Simulation summary

With r²SCAN+rVV10, we obtain for neutral Co_i in cobalt monoselenide (CoSe) (P-3m1) (36 atoms/cell) (remark: doubtful: the result may have an error that comes from the set-up or the analysis) a maximum host-atom displacement of 2.177 Å.
Calculations on neutral F_i in Ag3TiF7 (R3m) (33 atoms/cell) with DFT-r2SCAN yield a maximum host-atom displacement of 0.346 Å.
Calculations on neutral Se_i in YTlSeTe (P-6m2) (32 atoms/cell) with DFT-HSE06 yield a maximum host-atom displacement of 2.047 Å.
Calculations on a neutral H interstitial in Mg2Ag3In (Cmmm) (36-atom cell) with DFT-r2SCAN yield a maximum host-atom displacement of 0.277 Å.
Calculations on neutral N_i in Hf2Ti2CN3 (R3m) (32 atoms/cell) with DFT-r2SCAN yield a maximum host-atom displacement of 0.256 Å.
With DFT-r2SCAN, we obtain for neutral K_i in KAs4O6Br (P6/mmm) (36 atoms/cell) a maximum host-atom displacement of 1.339 Å.
With DFT-r2SCAN, we obtain for neutral H_i in IrRh4Al5 (P4/mmm) (40 atoms/cell) a maximum host-atom displacement of 0.091 Å.
With DFT-r2SCAN, we obtain for neutral Cd_i in Cd2HgO3 (Cm) (30 atoms/cell) a maximum host-atom displacement of 1.778 Å.
With DFT-HSE06, we obtain for neutral F_i in gallium sesquioxide (Ga2O3) (P63/mmc) (40 atoms/cell) a maximum host-atom displacement of 0.369 Å.
With DFT-r2SCAN, we obtain for neutral Ge_i in Ge2Si (C2221) (24 atoms/cell) a maximum host-atom displacement of 2.342 Å.
With DFT-PBEsol, we obtain for neutral O_i in ordered In0.5Al0.5Se (R3m) (28 atoms/cell) a maximum host-atom displacement of 2.136 Å.
With DFT-r2SCAN, we obtain for a neutral Cu interstitial in PbCdSn2Se4 (P-1) (32-atom cell) a maximum host-atom displacement of 0.314 Å.